r2SCAN+rVV10 predicts that the reaction [C4H9S]* + Ru(tmm)(CO)3 → [C4H9S]Ru(tmm)(CO)2* + CO (Ru(tmm)(CO)3 = tricarbonyl(trimethylenemethane)ruthenium) at a full inhibitor layer of butanethiol (bound by BuSH + OH* → C4H9S* + H2O; 3.3 per nm²), less one molecule per cell, on a-HfO2 (6.7 OH/nm²) (1.19 nm² periodic slab model) (remark: a spectator ligand has slipped on or left its metal; an unconfirmed saddle; one patch of a glass that a learned potential made) has a Bader net atomic charge of the reacting Ru at the saddle point of 0.86 e.
harmonic transition-state theory on RPBE//rev-vdW-DF2 gives the reaction cyclo[C(CH3)(O)CHCHCHCH]* → (MeCp)* + O* on Ru(0001) a log10 k_fwd (s⁻¹) at 200 °C of 9.7, a log10 k_fwd (s⁻¹) at 300 °C of 10.3, a log10 k_fwd (s⁻¹) at 400 °C of 10.6 and a log10 k_b (s⁻¹ per site, unit coverages) at 300 °C of -1.3.
r2SCAN with spin–orbit coupling + Boltzmann transport with a constant mean free path predicts that monoclinic Nb2Se3 [P21/m, no. 11] (r2SCAN-relaxed structure, b < a < c) (remark: the same calculation in r2SCAN missed its lab check; a component's sign depends on the scattering that is assumed; so anisotropic that a polycrystal's value can lie far from the mean) has a directional mean of the ordinary Hall coefficient for ω_cτ ≪ 1 at 295 K (R_H < 0 for electrons) of 1.82 ×10⁻¹⁰ m³/C.
rev-vdW-DF2 predicts that the cross-layer V_Se–Mo_Se complex in freestanding single-layer 2H-MoSe2 (remark: such values missed their lab check) has a donor level (0/+) above E_v of 0.13 eV, a donor level (0/+) below E_c of 1.37 eV, a CTL (+1/0) w.r.t. vacuum of -5.41 eV, an acceptor level (-/0) above E_v of 1.37 eV, an acceptor level (-/0) below E_c of 0.12 eV and a CTL (0/-1) w.r.t. vacuum of -4.16 eV.
transition-state theory on r2SCAN-D4//PBE0-D3(BJ) gives the gas-phase reaction La(NHMe)3 → LaH(NHMe)2 + HN=CH2 (remark: not checked against measurements; the saddle lies below the separated products) a decadic logarithm of k∞ in s⁻¹ at a temperature of 200 °C of -4.7, a decadic logarithm of k∞ in s⁻¹ at a temperature of 300 °C of -0.6 and a decadic logarithm of k∞ in s⁻¹ at a temperature of 400 °C of 2.2.
r2SCAN+rVV10//rev-vdW-DF2 gives the reaction Ta(N(CH3)2)* → Ta(CH3NCH2)* + H* on Al-terminated Al3Ta(110) (remark: this method puts whole depositions too far uphill) a reaction energy for separately adsorbed reactants and products of 0.39 eV.
PBE0-D3(BJ)//ωB97X-D3(BJ) gives gaseous RuF2Cl2 (name: dichlorodifluororuthenium) (remark: a ground state's spin is unsure) a ΔE_elec (quintet − triplet) of -0.12 eV and a singlet–triplet electronic energy gap (E_S − E_T) of 0.12 eV.
optB86b-vdW gives monolayer SnSe2 on a polar monolayer of CuInP2Se6 (√3×√3 on 1×1 cells, rotated by 30°, the polar layer strained to fit, as the polar layer's dipole switches from away from SnSe2 to toward it) (remark: not checked against measurements) an energy change per unit area of -0.88 meV Å⁻², a change in the electrostatic potential step ΔV (vacuum above minus vacuum below) of 0.543 V, a change in conduction band offset (SnSe2 CBM minus polar-layer CBM) of -0.215 eV and a relative electrostatic potential shift ΔV_avg (SnSe2 atomic-site average minus polar-layer atomic-site average) of 0.245 V.
r2SCAN on HSE06 geometries predicts that a substitutional chlorine atom (Cl_C) in cubic diamond (C) (charge +2, spin 1/2, about C3v symmetry, nucleus: C with 4 C at 1.52 to 1.55 Å, 2.28 Å from the atom with the most spin, mean of 3 alike) (remark: in a test radical the isotropic part was over 25% off the all-electron value) has a ¹³C isotropic hyperfine parameter a_iso of 30.9 MHz and a ¹³C anisotropic hyperfine parameter b (A∥ = a + 2b) of 3.15 MHz.
GGA-PBEsol gives a SrTiO3–SrZrO3 perovskite superlattice with (110) orientation (1 and 1 cation planes in turn, stress-free, space group P21, pseudocubic axes a ≤ b, single domain at 0 K and fixed strain) (remark: the same calculation in r2SCAN+rVV10 missed its lab check; the cell is polar, so this may be a frozen ferroelectric's response; omits the quantum motion that keeps real SrTiO3 non-polar) an effective dielectric permittivity across the layers for a field swing of ±1 MV/cm of 64.6, an induced dipole moment per unit volume perpendicular to the layers at 1 MV/cm of 5.63 μC/cm² and a stored energy density U at 1 MV/cm along the stacking direction of 2.83 J/cm³.
HSE06 gives C on As's site in zinc-blende AlAs [F-43m] (charge -1) a C self-force constant (same in all directions) of 15.2 eV/Å².
ωB97M-V//ωB97X-D3(BJ) predicts that NH2⁻ formation from SnH2(NH2)2 by gas-phase DEA with loss of neutral SnH2(NH2) (remark: not checked against measurements) has a thermochemical onset at 0 K of 2.46 eV.